First-principles data

Within PBEsol, Y$_{2}$Ir$_{2}$Ag (space group #71) (remark: without LO-TO splitting) is found to have a top zone-centre optical mode of 204 cm-1. ordered Ga$_{1.5}$Al$_{0.5}$PBi (space group #38) was studied in PBEsol (remark: without LO-TO splitting), where its top zone-centre optical mode equals 386 cm-1. Within EAM (force field), Pd$_{4}$PtAg$_{4}$ (space group #139) (uniaxial strain ∥ [001]: +2%) (remark: without LO-TO splitting) is found to have a top zone-centre optical mode of 178 cm-1. Within PBEsol, AgMg$_{2}$GaO$_{4}$ (space group #121) (shear strain of +1.12% between the [001] and [100] directions) (remark: without LO-TO splitting) is found to have a top zone-centre optical mode of 631 cm-1.